Calculated properties

Compound	System	Functional	Remark	Result
unsupported (110) thin film of polar orthorhombic HfO₂ (space group Pmn21) with a thickness of 5 metal-atom layers	indices referred to a 3.4 × 5.1 × 3.8 Å cell, in-plane lattice parameters optimized, as-cut areas used, clean surfaces	r2SCAN+rVV10	not checked against measurements; the film left that phase as it relaxed, and what it became depends on the search	mean bond length of O bound to 3 cations (at the surface) 2.17 Å; mean Bader charge of O bound to 3 cations (at the surface) -1.34 e; mean bond length of O bound to 4 cations (at the surface) 2.17 Å; mean Bader charge of O bound to 4 cations (at the surface) -1.34 e
polar o-phase (Pca21) Hf₀.₅Zr₀.₅O₂ (111) film with 2 layers of metal ions and vacuum on both sides	c-axis polarization, alternating hafnium and zirconium planes, uptake of 4 H₂O per face, negative face gaining 1 H⁺ from the positive face, both per 45 Å² cell	r2SCAN+rVV10	not checked against measurements	mean bond length of O bound to 3 cations (at the polarization's negative face) 2.13 Å; mean Bader charge of O bound to 3 cations (at the polarization's negative face) -1.32 e; mean bond length of O bound to 4 cations (at the polarization's negative face) 2.16 Å; mean Bader charge of O bound to 4 cations (at the polarization's negative face) -1.34 e; mean bond length of OH bound to 1 cation (at the polarization's negative face) 2.15 Å; mean Bader charge of OH bound to 1 cation (at the polarization's negative face) -0.69 e
polar o-phase (Pca21) ZrO₂ (001) film with 6 layers of metal ions and vacuum on both sides	polar axis along c, uptake of 4 H₂O per face per 27 Å² cell, face polarity as cut	r2SCAN+rVV10	not checked against measurements; the film left that phase as it relaxed, and what it became depends on the search	mean bond length of O bound to 3 cations (at the polarization's positive face) 2.10 Å; mean Bader charge of O bound to 3 cations (at the polarization's positive face) -1.30 e; mean bond length of OH bound to 2 cations (at the polarization's positive face) 2.20 Å; mean Bader charge of OH bound to 2 cations (at the polarization's positive face) -0.70 e; mean Bader charge of H2O bound to no cations (at the polarization's positive face) 0.00 e